Computed values

r²SCAN gives monoclinic Pb4CdS2Te3 in No. 8 a hole eff. mass (directional harmonic avg.) of 0.255 m₀.
GGA-PBEsol gives Pt substituting for Nb (site 2 of 2) in NbIr in Pmma (1 in 12) a mean density of states in a window of roughly ±0.4 eV centred on EF of 0.744 states/eV per atom.
PBEsol+SOC predicts that a neutral Al vacancy (4-fold site) in InAl2B3N6 in Cm (36-atom cell) (remark: doubtful: the moment doesn't fit the electron count, so bands are partly filled on this k-mesh) has a net magnetic moment of the simulation cell (spin only) of 1.92 Bohr magnetons, a maximum local spin moment of 0.364 Bohr magnetons and a maximum magnitude of the site-projected orbital moment of 0.000 Bohr magnetons.
GGA-PBEsol predicts that cubic LiTaCoAl in No. 216 has a K0 of 164 GPa.
LDA gives As_P in a sheet of AgP2F12 (on 1 of 6 sublattice sites) (remark: doubtful: it includes the strain energy of another functional's geometry) a substitutional energy of 3.7 eV.
r2SCAN+rVV10 predicts that monoclinic Ge5Si in No. 4 (remark: doubtful: it includes the strain energy of another functional's geometry) has a formation enthalpy of 0.2 eV atom⁻¹.
SCAN predicts that monoclinic MgBeSi2As2P2 in No. 5 has an average volume per atom of 20 Å³ per atom.
PBE0 predicts that monoclinic HgZn4S4Te in No. 8 has a calculated bandgap of 0.6 eV.
GW (G0W0 from r2SCAN) predicts that Te_S^0 (site 2 of 2) in monoclinic Mo3S3SeTe2 in No. 8 (36-atom supercell) has a calculated widest gap in the density of states around EF of 0.962 eV and a calculated E_LUMO − E_HOMO of 0.962 eV.
optPBE-vdW gives the (100) face of orthorhombic Ta3Mo in No. 51 (9.2 Å thick film) a work function Φ of 4.8 eV.
r²SCAN gives Sn_Ge^0 in monoclinic GeSi3C3Sn in No. 6 (32-atom simulation cell, with respect to the elemental phases) an E_f of 2.0 eV.
MACE-MPA-0 (machine-learned potential) gives monoclinic MgZnHfO4 in No. 8 a formation enthalpy of -2.8 eV atom⁻¹.
SevenNet-0 (machine-learned potential) gives V_In^0 (site 3 of 6) in monoclinic In6GaTe4Se3 in No. 8 (42-atom simulation cell, with respect to the elemental phases) an E_f of 0.3 eV.
r²SCAN predicts that the (010) face of orthorhombic europium(II) hydride (EuH2) in No. 62 (3.6 Å thick film) has a magnetic moment of 2.3 μB per atom.
r2SCAN+D3(BJ) predicts that Se_Mo in 3R-molybdenum disulphide in No. 160 (on 1 of 12 sublattice sites) has a substitutional energy of 6.3 eV.
PET-OMat-S (machine-learned potential) predicts that orthorhombic GaAlAsSb in No. 26 (remark: without LO-TO splitting) has a highest Γ-point phonon frequency of 336 cm^-1.
r²SCAN gives a neutral Zn vacancy (next to 1 Pt and 2 Zn) in La3Pt2Zn4 in C2/m (27-atom cell) a mean outward relaxation of the nearest neighbours around the defect of 0.078 Å and a greatest distance moved by any host atom of 0.138 Å.
PET-MAD-S 1.6 (machine-learned potential) predicts that a neutral Ge vacancy (next to 1 Ge, 3 Pd and 5 Zr) in Zr2PdGe2 in C2/m (30-atom cell, from the pure elements) has an E_f of 1.8 eV.
r2SCAN0 predicts that trigonal Ba3Ti2MnO9 in No. 164 has a calculated widest gap in the density of states around EF of 3.685 eV, a calculated E_LUMO − E_HOMO of 3.685 eV and a maximum local spin moment of 2.851 Bohr magnetons.
HSE06 predicts that Ag_Ge in stannite Cu2HgGeS4 in No. 121 (on 1 of 5 sublattice sites) has a calculated widest gap in the density of states around EF of 0.920 eV and a calculated E_LUMO − E_HOMO of 0.000 eV. As measured, undoped Cu2HgGeS4 (high-temperature orthorhombic, Pmn21) has a band gap of 1.6 eV.
r2SCAN0 predicts that pyrite platinum pernitride has a calculated bandgap of 3.3 eV.
LDA gives the (11-20) face of rhombohedral Y3Sc2 in No. 166 (5.1 Å thick film) a work function Φ of 3.1 eV.
r²SCAN gives a neutral F vacancy (site 3 of 3) in a sheet of Sn2HfF8 (33-atom cell, from the pure elements) an E_f of 5.2 eV.
TM gives the (11-20) face of rhombohedral CaYSeS in No. 160 (5.9 Å thick film) a work function Φ of 2.6 eV.